Formula, Method, Magnetic moment [μB/atom], observed
Heusler HfCo2Sn, MS-B86bl, 0.50, saturation moment per atom = 0.388 μB (at 4.2 or 5 K)